Simulation summary

unsupported (010) nanosheet comprising 6 cationic layers of antipolar Pbca-Hf0.5Zr0.5O2, hkl relative to a 10.0 Å × 5.2 Å × 5.1 Å cell, alternating Hf and Zr cation planes, each surface covered with 2 HF per 51 Å² cell
functional: r2SCAN+rVV10
remark: not checked against measurements; sensitive to the arrangement of H
mean bond length of F bound to 2 cations (at the face with the higher vacuum level): 2.14 Å
mean Bader charge of F bound to 2 cations (at the face with the higher vacuum level): -0.76 e
mean bond length of O bound to 2 cations (at the face with the higher vacuum level): 1.98 Å
mean Bader charge of O bound to 2 cations (at the face with the higher vacuum level): -1.25 e
mean bond length of O bound to 3 cations (at the face with the higher vacuum level): 2.11 Å
mean Bader charge of O bound to 3 cations (at the face with the higher vacuum level): -1.33 e